First-principles data

aluminum antimonide, Pd_i by DD-RSH-CAM (remark: this charge state isn't settled) -> nearest-neighbour Pd–Al distance, charge state +1 2.54 Å